PBEsol gives a Zn dopant on an Ag site (Zn_Ag) (next to 9 Ag and 1 Sc) in ScAg5 (P4/mmm, no. 123) (1 out of 20) a substitution energy of -0.14 eV. LDA predicts that a S dopant on an As site (S_As) (site 4 of 6) in InAl4BAs6 (P3m1, no. 156) (1 out of 24) (remark: doubtful: it includes the strain energy of another functional's geometry) has a substitution energy of -0.13 eV. r2SCAN gives a Pd dopant on a Ti site (Pd_Ti) in β-Al2TiO5 (Cmcm, no. 63) (1 out of 6) a substitution energy of 9.69 eV. N12 gives B substituting for Ge in Ge3P4 (P-43m) (1 in 24) (remark: doubtful: it includes the strain energy of another functional's geometry) a substitution energy of 0.82 eV. PBEsol gives a substitutional Be dopant (Be_Co) in α-Co (P63/mmc, no. 194) (1 out of 36) a substitution energy of -0.22 eV. SevenNet-l3i5 (machine-learned potential) gives a Cu dopant on a Pd site (Cu_Pd) in PtPd3Al3Ge (R3, no. 146) (1 out of 12) a substitution energy of 1.29 eV. WC gives Sb substituting for Sn (site 2 of 3) in SnGeTe2 (C2) (1 in 9) (remark: doubtful: it includes the strain energy of another functional's geometry) a substitution energy of 0.74 eV. PET-OMAD-S (machine-learned potential) gives a Cl dopant on a Te site (Cl_Te) in tetradymite-type Bi2Se2Te (1 out of 7) (remark: doubtful: it includes the strain energy of another functional's geometry) a substitution energy of -0.93 eV. PBEsol predicts that a Be dopant on a B site (Be_B) in Mg3BN3 (P4/mmm, no. 123) (1 out of 8) has a substitution energy of 0.75 eV. r2SCAN gives Ge substituting for Tl in Pd2TlSe3 (P-3m1) (1 in 6) a substitution energy of 1.42 eV. HSE06 gives Cd substituting for Au (5-fold site) in Ba2Au3CuAs4 (C222) (1 in 9) a substitution energy of 0.17 eV. PBEsol predicts that In substituting for Ge in KGeH3 (P21/m) (1 in 6) has a substitution energy of 1.27 eV. HSE06 predicts that a Ge dopant on a B site (Ge_B) in BaScB2O6 (R-3, no. 148) (1 out of 8) has a substitution energy of 1.36 eV. optB88-vdW predicts that a Mg dopant on a Si site (Mg_Si) (site 1 of 2) in Pt2Si (P31m, no. 157) (1 out of 9) (remark: doubtful: it includes the strain energy of another functional's geometry) has a substitution energy of 0.28 eV. PBEsol predicts that V substituting for Cu in CuCNS (P63mc) (1 in 8) has a substitution energy of 1.37 eV. optB88-vdW gives an As dopant on a Se site (As_Se) (next to 3 Pt) in HfPtS2Se2 (P3m1, no. 156) (1 out of 8) (remark: doubtful: it includes the strain energy of another functional's geometry) a substitution energy of 0.85 eV.